Relaxed structures from a DFT study of interstitial Si near the interface of SiO2 on Si3N4

They can include metastable forms and reference structures, such as a clean host or a free molecule. Learned potentials proposed many of the starting structures, and made any amorphous part.

A periodic cell (H11N81O75Si98, charge +1, net moment 1 μB), relaxed in r2SCAN:
265
Lattice="11.3 0 0 0 11.3 0 0.0291 0.0511 25.4063" pbc="T T T"
O 6.297 10.145 0.132
Si 6.866 8.625 0.235
N 1.792 6.472 0.334
Si 3.213 9.735 0.306
O 10.501 10.589 0.317
O 8.997 5.898 0.369
N 10.717 7.865 0.422
Si 9.629 2.253 0.68
O 4.987 5.925 0.784
N 4.184 8.366 0.807
O 11.084 2.946 0.924
N 1.671 9.271 0.869
Si 1.154 2.015 1.052
Si 6.119 4.803 1.079
N 3.773 11.151 1.087
N 8.301 3.101 1.283
Si 3.475 3.83 1.321
Si 5.508 10.916 1.279
Si 10.009 6.618 1.406
N 6.264 1.044 1.615
O 2.554 2.54 1.673
N 5.085 3.516 1.722
N 9.261 0.87 1.823
N 6.626 7.967 1.822
Si 10.617 11.127 1.88
N 11.205 5.508 1.996
Si 1.526 6.133 1.956
Si 7.773 1.599 2.071
N 0.674 0.884 2.215
N 2.718 4.967 2.334
N 7.106 5.287 2.427
Si 5.028 8.417 2.367
Si 1.301 9.193 2.568
Si 5.517 2.161 2.724
Si 8.034 3.897 2.793
N 5.204 10.056 2.797
Si 7.393 6.929 2.946
N 9.149 7.111 2.897
H 10.266 9.053 2.942
N 10.979 9.771 2.852
Si 3.755 11.021 2.883
N 1.475 7.544 3.069
N 7.075 2.552 3.411
Si 10.979 4.616 3.447
H 3.625 6.88 3.461
N 2.38 10.183 3.51
N 4.305 1.267 3.635
N 0.877 3.428 3.74
N 9.489 3.848 3.73
N 4.4 7.487 3.683
Si 0.705 1.698 3.826
Si 2.383 4.244 3.847
H 9.715 1.853 4.076
N 10.46 1.285 4.448
Si 9.656 6.72 4.534
N 11.159 5.996 4.641
N 6.824 7.381 4.581
N 2.413 5.67 4.734
Si 1.339 6.92 4.716
N 1.952 1.142 4.907
N 3.433 3.525 4.994
Si 3.519 1.862 5.104
N 8.439 5.551 5.12
Si 1.886 10.716 5.091
H 7.411 2.453 5.2
Si 5.24 7.209 5.152
Si 9.028 4.012 5.447
N 0.32 10.409 5.673
Si 10.275 0.311 5.777
Si 7.784 6.842 5.922
N 9.264 7.779 5.851
N 8.061 2.702 5.959
Si 3.307 4.987 5.959
N 4.865 5.667 6.023
N 1.845 7.701 6.21
N 3.064 10.145 6.24
H 10.866 4.973 6.35
N 8.912 10.683 6.28
H 5.55 10.676 6.419
N 10.182 4.281 6.64
N 5.059 8.275 6.557
N 4.167 1.535 6.692
Si 3.347 8.523 6.79
Si 9.288 9.083 6.894
Si 4.276 11.13 6.967
N 10.729 0.853 7.316
N 2.277 5.169 7.378
Si 5.792 5.272 7.43
N 7.003 6.555 7.404
Si 0.356 10.641 7.375
Si 7.463 2.488 7.546
N 6.059 3.543 7.653
Si 1.819 6.794 7.736
Si 6.326 8.137 7.849
N 7.694 9.164 7.762
Si 7.98 10.898 7.754
N 6.794 0.869 7.927
N 10.755 9.292 7.957
Si 4.669 2.553 8.086
N 1.625 0.209 8.159
Si 10.247 3.796 8.235
N 0.58 3.157 8.281
N 3.156 7.694 8.327
Si 0.523 1.495 8.411
N 8.919 2.72 8.512
Si 1.951 4.062 8.631
N 4.214 10.843 8.703
N 3.262 3.092 8.895
N 4.9 5.542 8.852
N 0.58 6.952 8.951
Si 5.658 0.376 9.237
N 8.872 11.179 9.206
Si 0.232 8.607 9.299
Si 4.289 7.016 9.43
Si 2.595 10.965 9.438
N 5.61 8.148 9.47
Si 9.399 1.48 9.599
N 10.208 4.859 9.585
H 5.277 4.985 9.61
N 5.097 1.864 9.72
N 1.689 9.548 9.882
N 11.082 1.28 9.985
H 9.345 4.851 10.109
N 1.691 4.822 10.175
Si 0.23 5.738 10.202
N 6.457 10.66 10.318
Si 3.567 2.294 10.419
N 2.415 0.991 10.69
Si 8.041 11.196 10.684
Si 5.852 9.147 10.837
N 10.885 8.695 10.892
N 8.429 1.599 11.003
N 3.849 6.495 11.032
H 8.768 7.061 11.072
Si 2.907 5.025 11.349
Si 0.652 0.87 11.377
Si 1.15 9.224 11.47
N 3.674 3.485 11.726
N 11.146 6.252 11.845
Si 9.964 7.55 11.77
N 4.446 9.184 11.916
O 7.015 8.755 11.95
Si 3.721 7.653 12.288
N 0.93 10.684 12.295
N 8.682 10.778 12.258
N 2.008 8.017 12.411
Si 9.08 1.183 12.502
N 10.774 1.608 12.62
O 2.223 5.419 12.787
Si 1.129 6.609 12.94
O 5.638 4.75 12.955
Si 7.412 9.958 13.009
N 6.054 11.08 13.048
Si 4.512 3.559 13.259
N 9.634 8.195 13.331
Si 4.582 10.245 13.32
H 10.195 9.027 13.496
O 3.246 11.135 13.558
O 8.019 1.653 13.714
O 5.448 2.31 13.666
N 4.635 7.052 13.739
Si 6.022 6.052 13.825
Si 1.679 10.746 13.819
O 7.454 6.832 13.865
Si 6.474 1.13 13.989
Si 0.123 1.893 14.149
O 1.227 3.066 14.189
O 0.818 6.867 14.525
Si 8.438 8.003 14.527
O 3.618 3.786 14.64
O 0.894 0.559 14.655
O 1.512 9.416 14.693
N 7.569 9.477 14.666
N 4.845 9.53 14.902
Si 7.914 3.97 14.994
O 10.274 2.222 15.228
Si 4.491 7.91 15.231
O 6.444 5.13 15.264
Si 2.261 3.289 15.432
O 6.359 0.527 15.504
Si 1.512 8.007 15.467
Si 6.27 10.182 15.657
O 3.04 7.603 15.835
O 9.099 7.759 15.977
O 2.459 1.865 16.24
O 5.639 7.307 16.255
O 1.521 4.345 16.468
Si 6.375 5.957 16.744
Si 10.264 1.979 16.832
O 10.49 5.765 16.815
O 0.805 8.22 16.893
O 8.776 1.501 17.16
O 0.116 0.956 17.263
Si 9.34 6.805 17.259
O 6.136 9.904 17.256
Si 1.722 0.878 17.363
Si 0.213 4.655 17.426
O 7.85 6.09 17.366
O 1.989 10.553 17.455
O 10.575 3.357 17.584
O 5.479 5.012 17.624
Si 1.224 9.249 18.1
O 4.694 2.738 18.36
Si 7.986 1.742 18.546
O 7.288 3.21 18.58
Si 5.835 10.728 18.639
O 6.842 0.658 18.68
O 2.274 1.546 18.733
Si 5.806 3.855 18.715
O 9.701 7.515 18.667
O 11.102 9.72 18.723
O 4.38 0.119 18.781
O 0.592 5.127 18.903
Si 3.835 1.605 19.147
O 2.098 8.399 19.19
Si 10.004 8.862 19.558
O 9.064 1.465 19.7
O 8.575 9.572 19.774
O 6.05 9.803 19.951
O 5.739 4.657 20.101
O 3.842 6.569 20.188
Si 0.75 4.976 20.512
Si 2.513 7.476 20.484
O 3.943 2.101 20.674
O 1.862 3.813 20.7
O 1.327 6.444 20.94
Si 7.391 9.829 20.874
Si 4.849 5.62 21.059
O 10.642 8.75 21.051
Si 8.98 0.985 21.248
O 10.665 4.545 21.288
Si 3.146 3.24 21.504
O 7.673 11.322 21.493
O 10.253 0.062 21.606
O 2.897 8.465 21.715
O 4.025 4.534 21.938
O 5.814 6.534 21.949
O 8.963 2.413 22.014
O 7.303 8.7 22.024
Si 10.86 9.964 22.145
O 1.136 10.276 22.367
Si 10.048 3.546 22.46
O 2.667 2.459 22.806
Si 6.821 7.39 22.879
O 11.29 2.664 22.979
Si 2.201 9.211 22.964
O 8.097 6.468 23.275
O 10.135 9.46 23.491
Si 1.408 2.929 23.674
O 9.338 4.316 23.7
O 1.447 4.614 23.725
O 1.279 8.149 23.78
O 3.672 6.54 23.988
O 3.232 9.831 24.059
Si 8.332 5.35 24.441
N 6.107 7.78 24.384
Si 2.531 5.501 24.568
H 9.532 1.813 24.717
O 1.505 1.869 24.898
O 6.913 4.762 25.014
Si 4.695 7.166 25.124
Si 9.957 9.268 25.083
O 3.342 4.233 25.177
O 8.437 8.881 25.335
Si 1.072 7.992 25.373

A periodic cell (H11N81O75Si98, charge +1, net moment 1 μB), relaxed in r2SCAN:
265
Lattice="11.3 0 0 0 11.3 0 0.0291 0.0511 25.4063" pbc="T T T"
O 6.311 10.156 0.122
Si 6.869 8.632 0.235
N 1.806 6.496 0.33
Si 3.218 9.764 0.299
O 10.499 10.599 0.324
O 8.984 5.937 0.378
N 10.729 7.88 0.421
Si 9.651 2.274 0.692
O 4.976 5.948 0.807
N 4.188 8.393 0.809
O 11.102 2.971 0.947
N 1.68 9.295 0.868
Si 1.164 2.028 1.061
Si 6.115 4.831 1.098
N 3.792 11.176 1.077
N 8.317 3.119 1.28
Si 3.485 3.844 1.313
Si 5.527 10.936 1.266
Si 10.022 6.635 1.404
N 6.285 1.064 1.603
O 2.572 2.548 1.663
N 5.093 3.535 1.726
N 9.283 0.892 1.84
N 6.634 7.979 1.826
Si 10.632 11.138 1.885
N 11.221 5.527 1.988
Si 1.543 6.153 1.951
Si 7.792 1.617 2.07
N 0.689 0.895 2.224
N 2.726 4.978 2.325
N 7.116 5.304 2.439
Si 5.041 8.441 2.37
Si 1.32 9.211 2.567
Si 5.537 2.179 2.716
Si 8.052 3.913 2.791
N 5.226 10.08 2.788
Si 7.415 6.947 2.946
N 9.171 7.122 2.9
H 10.287 9.063 2.946
N 10.997 9.784 2.858
Si 3.777 11.042 2.868
N 1.503 7.561 3.067
N 7.093 2.568 3.41
Si 11.007 4.624 3.435
H 3.653 6.912 3.495
N 2.406 10.202 3.497
N 4.327 1.282 3.62
N 0.907 3.439 3.743
N 9.517 3.857 3.714
N 4.431 7.519 3.704
Si 0.735 1.709 3.835
Si 2.411 4.26 3.843
H 9.738 1.823 4.085
N 10.5 1.295 4.478
Si 9.69 6.722 4.529
N 11.198 6.006 4.633
N 6.87 7.392 4.586
N 2.459 5.687 4.728
Si 1.378 6.934 4.713
N 1.992 1.157 4.911
N 3.475 3.54 4.981
Si 3.56 1.877 5.09
N 8.479 5.547 5.129
Si 1.94 10.727 5.086
H 7.459 2.436 5.221
Si 5.29 7.232 5.162
Si 9.073 4.005 5.434
N 0.378 10.409 5.671
Si 10.329 0.31 5.8
N 9.304 7.781 5.846
Si 3.364 5.001 5.943
Si 7.828 6.843 5.924
N 8.133 2.682 5.959
N 4.92 5.683 6.026
N 1.902 7.713 6.209
N 3.145 10.149 6.208
H 10.913 4.967 6.332
H 5.671 10.712 6.25
N 8.977 10.681 6.321
N 10.242 4.259 6.614
N 5.131 8.297 6.574
N 4.256 1.535 6.654
Si 3.412 8.531 6.787
Si 9.339 9.073 6.899
Si 4.415 11.119 6.869
N 10.792 0.826 7.349
N 2.338 5.171 7.361
Si 5.858 5.275 7.428
N 7.061 6.565 7.413
Si 0.418 10.622 7.371
Si 7.557 2.469 7.556
N 6.148 3.546 7.633
Si 1.884 6.792 7.724
N 7.776 9.162 7.817
Si 8.102 10.893 7.833
N 6.901 0.846 7.926
Si 6.394 8.146 7.88
N 10.807 9.278 7.941
Si 4.751 2.558 8.04
N 1.698 0.182 8.145
N 0.659 3.133 8.234
Si 10.323 3.76 8.202
N 3.225 7.683 8.317
Si 0.598 1.475 8.422
N 9.019 2.673 8.52
Si 2.013 4.052 8.598
N 4.357 10.794 8.6
N 3.341 3.095 8.861
N 4.97 5.54 8.855
N 0.626 6.941 8.919
Si 5.752 0.365 9.204
Si 0.278 8.586 9.27
Si 2.746 10.871 9.329
N 8.966 11.187 9.319
Si 4.349 7.01 9.439
N 10.261 4.827 9.547
N 5.671 8.146 9.502
H 5.35 4.984 9.612
Si 9.508 1.497 9.697
N 5.203 1.869 9.653
N 1.766 9.503 9.834
H 9.353 4.914 9.981
N 11.223 1.324 10.06
N 1.711 4.81 10.131
Si 0.258 5.733 10.159
N 6.504 10.685 10.35
Si 3.694 2.283 10.359
N 2.692 0.863 10.568
Si 8.075 11.252 10.771
N 10.924 8.676 10.861
Si 5.904 9.16 10.869
N 8.426 1.676 11.021
N 3.865 6.47 11.025
H 8.782 7.079 10.992
Si 1.084 0.872 11.254
Si 2.913 5.008 11.311
Si 1.198 9.191 11.417
N 3.613 3.435 11.696
Si 9.954 7.559 11.736
N 11.144 6.249 11.805
N 4.477 9.138 11.921
O 7.08 8.832 11.984
N 0.964 10.674 12.185
Si 3.756 7.608 12.309
N 2.032 8.014 12.421
N 8.606 10.967 12.433
Si 8.725 1.415 12.657
O 2.183 5.394 12.735
Si 1.121 6.613 12.903
O 5.499 4.633 13.04
Si 7.371 10.014 13.104
N 5.967 11.077 13.102
Si 0.5 1.84 13.248
N 10.137 2.236 13.19
Si 4.327 3.513 13.303
N 9.546 8.167 13.296
Si 4.54 10.182 13.34
H 10.162 8.928 13.571
O 3.175 11.024 13.577
O 7.596 1.888 13.736
O 4.978 2.139 13.803
O 7.38 6.718 13.834
N 4.586 6.998 13.768
Si 1.596 10.713 13.759
Si 5.942 5.916 13.941
Si 6.196 1.147 14.089
O 0.787 3.252 14.231
Si 10.306 3.546 14.276
O 0.848 0.716 14.367
O 0.729 6.856 14.478
Si 8.336 7.901 14.493
O 3.279 3.812 14.578
N 7.494 9.409 14.718
O 1.208 9.465 14.683
N 4.774 9.494 14.921
Si 4.399 7.881 15.244
O 6.177 5.169 15.369
Si 1.359 8.032 15.435
Si 2.021 3.342 15.481
O 6.242 0.473 15.574
O 9.933 3.11 15.743
Si 6.185 10.122 15.71
O 2.892 7.671 15.756
O 9.044 7.614 15.919
O 2.272 1.882 16.141
O 5.454 7.37 16.378
O 1.284 4.335 16.544
Si 6.191 5.971 16.772
O 0.688 8.201 16.887
O 11.258 1.058 17.023
O 10.266 5.636 16.992
Si 10.132 2.197 17.077
Si 1.546 0.902 17.289
O 8.681 1.571 17.266
Si 9.148 6.77 17.297
O 6.04 9.886 17.317
O 1.798 10.581 17.396
O 7.642 6.168 17.461
Si 0.076 4.669 17.654
O 5.291 5.087 17.73
O 10.656 3.294 18.137
Si 1.094 9.25 18.084
O 4.556 2.747 18.328
O 2.128 1.569 18.644
Si 7.82 1.775 18.613
O 7.134 3.241 18.599
O 6.684 0.686 18.708
Si 5.648 3.882 18.732
O 9.561 7.564 18.656
O 10.979 9.75 18.7
Si 5.702 10.734 18.672
O 4.232 0.115 18.772
O 0.588 5.35 18.999
Si 3.689 1.614 19.101
O 1.982 8.427 19.194
Si 9.88 8.9 19.547
O 8.892 1.496 19.772
O 8.466 9.636 19.786
O 5.932 9.853 20.013
O 5.605 4.609 20.162
O 3.77 6.607 20.216
Si 2.454 7.536 20.506
O 3.789 2.117 20.627
Si 0.698 5.075 20.603
O 1.765 3.862 20.72
Si 7.294 9.863 20.906
O 10.55 8.792 21.031
Si 4.76 5.634 21.088
O 1.298 6.519 21.077
Si 8.88 1.009 21.313
O 10.606 4.61 21.346
Si 3.054 3.265 21.499
O 10.17 0.091 21.627
O 7.584 11.335 21.573
O 2.877 8.56 21.695
O 3.912 4.562 21.971
O 5.761 6.526 21.965
O 7.247 8.697 22.022
O 8.909 2.441 22.074
Si 10.796 9.989 22.138
O 1.074 10.306 22.358
Si 10.008 3.572 22.495
O 2.612 2.459 22.799
Si 6.783 7.384 22.877
O 11.254 2.685 22.99
Si 2.169 9.272 22.958
O 8.067 6.466 23.267
O 10.106 9.467 23.494
Si 1.373 2.936 23.687
O 9.328 4.331 23.753
O 1.426 4.62 23.753
O 1.279 8.186 23.778
O 3.672 6.555 23.991
O 3.209 9.884 24.053
N 6.1 7.784 24.394
Si 8.313 5.377 24.458
Si 2.532 5.511 24.565
H 9.568 1.819 24.734
O 1.484 1.869 24.904
O 6.899 4.787 25.033
Si 4.686 7.18 25.135
Si 9.956 9.278 25.088
O 3.353 4.246 25.169
Si 1.083 8.016 25.37
O 8.442 8.88 25.354

A periodic cell (H11N81O75Si98, charge +2), relaxed in r2SCAN:
265
Lattice="11.3 0 0 0 11.3 0 0.0291 0.0511 25.4063" pbc="T T T"
O 6.285 10.146 0.13
N 1.772 6.466 0.332
Si 6.856 8.63 0.252
Si 3.199 9.726 0.304
O 10.491 10.593 0.317
O 8.947 5.937 0.378
N 10.697 7.865 0.428
Si 9.62 2.25 0.683
O 4.961 5.927 0.799
N 4.168 8.367 0.818
O 11.08 2.937 0.917
N 1.654 9.267 0.86
Si 1.146 2.003 1.064
Si 6.094 4.807 1.094
N 3.758 11.148 1.074
N 8.291 3.102 1.276
Si 3.459 3.826 1.325
Si 5.493 10.92 1.271
Si 9.988 6.621 1.412
N 6.248 1.049 1.601
O 2.546 2.532 1.681
N 5.067 3.518 1.729
N 9.248 0.87 1.825
N 6.615 7.969 1.833
Si 10.602 11.125 1.884
N 11.184 5.502 1.985
Si 1.506 6.128 1.955
Si 7.758 1.598 2.062
N 0.663 0.874 2.221
N 2.696 4.962 2.331
N 7.091 5.285 2.432
Si 5.017 8.423 2.376
Si 1.286 9.188 2.562
Si 5.503 2.159 2.719
Si 8.022 3.894 2.788
N 10.964 9.765 2.849
N 5.192 10.063 2.793
N 9.138 7.109 2.903
H 10.251 9.048 2.946
Si 3.741 11.02 2.871
Si 7.383 6.926 2.952
N 1.461 7.538 3.066
N 7.063 2.548 3.403
Si 10.969 4.604 3.436
H 3.614 6.887 3.466
N 2.371 10.176 3.496
N 4.29 1.263 3.625
N 0.868 3.418 3.738
N 9.482 3.834 3.716
N 4.392 7.489 3.691
Si 0.697 1.689 3.828
Si 2.371 4.238 3.845
H 9.702 1.825 4.061
N 10.453 1.274 4.444
Si 9.651 6.702 4.53
N 11.156 5.981 4.631
N 6.822 7.371 4.587
N 2.411 5.665 4.731
Si 1.332 6.911 4.713
N 1.944 1.13 4.909
N 3.423 3.515 4.992
Si 3.512 1.851 5.093
N 8.432 5.53 5.111
Si 1.888 10.701 5.079
H 7.409 2.439 5.175
Si 5.238 7.198 5.152
Si 9.027 3.992 5.432
N 0.321 10.382 5.656
Si 10.274 0.282 5.756
N 8.06 2.68 5.937
Si 7.782 6.817 5.92
N 9.266 7.748 5.855
Si 3.307 4.977 5.95
N 4.865 5.654 6.02
N 1.842 7.69 6.212
N 3.074 10.125 6.22
H 10.865 4.961 6.325
N 8.915 10.653 6.257
H 5.571 10.658 6.372
N 10.186 4.267 6.622
N 5.06 8.258 6.56
N 4.178 1.512 6.672
Si 3.349 8.508 6.785
Si 9.289 9.056 6.884
Si 4.3 11.106 6.929
N 10.731 0.827 7.297
N 2.28 5.16 7.372
Si 5.791 5.252 7.424
N 7.006 6.529 7.404
Si 0.358 10.613 7.355
Si 7.468 2.47 7.521
N 6.064 3.523 7.641
Si 1.823 6.781 7.731
N 7.694 9.141 7.747
Si 7.978 10.872 7.72
Si 6.329 8.111 7.84
N 6.802 0.847 7.908
N 10.758 9.27 7.948
N 1.638 0.182 8.126
Si 4.678 2.528 8.06
Si 10.257 3.776 8.212
N 0.59 3.138 8.261
N 3.159 7.679 8.328
Si 0.544 1.476 8.364
N 8.929 2.699 8.476
Si 1.959 4.045 8.611
N 4.236 10.812 8.671
N 4.897 5.516 8.849
N 3.267 3.066 8.866
N 0.584 6.938 8.953
Si 5.673 0.349 9.216
N 8.893 11.144 9.162
Si 0.234 8.59 9.289
Si 4.295 6.995 9.427
Si 2.62 10.931 9.391
Si 9.418 1.446 9.535
N 5.626 8.115 9.464
N 10.226 4.816 9.584
H 5.291 4.97 9.607
N 5.104 1.835 9.698
N 11.101 1.252 9.944
N 1.695 9.537 9.867
H 9.316 4.947 10
N 1.696 4.798 10.161
Si 0.241 5.716 10.188
N 6.481 10.632 10.293
Si 3.576 2.271 10.382
Si 8.07 11.163 10.639
N 2.435 0.958 10.651
Si 5.898 9.112 10.819
N 8.447 1.576 10.938
N 10.901 8.678 10.894
N 3.854 6.477 11.036
H 8.793 7.03 11.038
Si 0.708 0.827 11.289
Si 2.913 5.009 11.332
Si 1.171 9.201 11.451
N 3.649 3.449 11.698
N 11.167 6.24 11.844
Si 9.972 7.529 11.758
O 7.074 8.738 11.929
N 4.506 9.152 11.905
N 8.735 10.763 12.219
Si 3.78 7.631 12.305
N 0.95 10.675 12.278
Si 9.064 1.173 12.438
N 2.049 8.024 12.415
N 10.806 1.592 12.567
O 2.21 5.389 12.779
Si 1.161 6.623 12.916
O 5.578 4.724 12.957
Si 7.468 9.946 12.984
N 6.124 11.079 13.017
Si 4.503 3.512 13.213
N 9.622 8.14 13.325
Si 4.67 10.229 13.28
H 10.198 8.954 13.521
O 3.332 11.128 13.463
O 8.04 1.691 13.629
O 5.374 2.242 13.654
Si 1.796 10.723 13.736
N 4.657 7.049 13.764
Si 6.516 1.159 13.943
Si 5.998 5.952 13.929
O 7.459 6.735 13.938
Si 0.132 1.729 14.077
O 0.791 3.247 14.531
O 3.448 3.688 14.532
O 0.86 6.88 14.521
Si 8.413 7.955 14.516
O 1.163 0.66 14.591
N 7.591 9.461 14.641
O 1.53 9.468 14.685
Si 10.374 3.998 14.925
N 4.876 9.564 14.887
O 10.168 1.91 15.131
Si 4.544 7.939 15.243
O 6.17 5.143 15.345
Si 1.554 8.049 15.449
O 6.45 0.549 15.465
Si 2.238 3.394 15.531
Si 6.31 10.209 15.629
O 3.07 7.662 15.843
O 9.134 7.825 15.967
O 2.351 2 16.346
O 5.676 7.421 16.321
O 1.663 4.577 16.536
O 10.61 3.595 16.706
Si 6.358 5.986 16.713
Si 10.215 1.957 16.784
O 10.623 5.983 16.898
O 0.82 8.299 16.859
O 8.738 1.767 17.232
O 6.17 9.986 17.243
O 7.893 6.076 17.277
Si 9.301 6.899 17.264
Si 0.294 4.82 17.404
Si 1.721 0.977 17.499
O 0.096 1.182 17.459
O 1.909 10.662 17.486
O 5.511 5.199 17.797
Si 1.191 9.299 18.095
O 4.696 2.848 18.389
Si 5.854 10.788 18.625
O 6.86 0.727 18.681
Si 7.948 1.86 18.658
O 7.275 3.32 18.7
O 9.642 7.567 18.694
O 11.059 9.757 18.704
O 4.405 0.21 18.76
O 2.311 1.625 18.837
Si 5.79 3.979 18.803
O 0.332 4.654 18.951
Si 3.897 1.69 19.199
O 2.078 8.441 19.159
Si 9.974 8.912 19.579
O 9.066 1.533 19.753
O 8.559 9.638 19.796
O 6.039 9.866 19.943
O 5.698 4.664 20.24
O 3.766 6.542 20.199
Si 2.442 7.463 20.436
Si 0.684 4.877 20.554
O 4.016 2.168 20.727
O 1.875 3.814 20.747
O 1.2 6.413 20.69
Si 7.364 9.865 20.894
O 10.643 8.784 21.049
Si 4.788 5.662 21.132
Si 8.961 1.004 21.302
O 10.627 4.522 21.373
O 7.643 0.059 21.511
O 10.237 0.079 21.619
Si 3.163 3.261 21.573
O 2.784 8.407 21.701
O 3.972 4.585 22.036
O 5.738 6.629 21.965
O 7.286 8.726 22.031
O 8.925 2.413 22.089
Si 10.847 9.983 22.169
O 1.123 10.29 22.387
Si 10.019 3.528 22.552
O 2.653 2.431 22.825
Si 6.796 7.417 22.897
O 11.274 2.644 23.024
Si 2.162 9.19 22.971
O 8.053 6.451 23.258
O 10.108 9.466 23.495
Si 1.401 2.912 23.705
O 1.442 4.602 23.721
O 9.321 4.321 23.768
O 1.229 8.136 23.777
O 3.655 6.547 24
O 3.219 9.789 24.049
N 6.096 7.784 24.405
Si 8.289 5.365 24.462
Si 2.521 5.497 24.575
H 9.519 1.801 24.723
O 1.509 1.845 24.914
O 6.876 4.766 25.022
Si 4.679 7.169 25.14
Si 9.942 9.272 25.094
O 3.327 4.224 25.178
O 8.423 8.887 25.337
Si 1.049 7.985 25.377
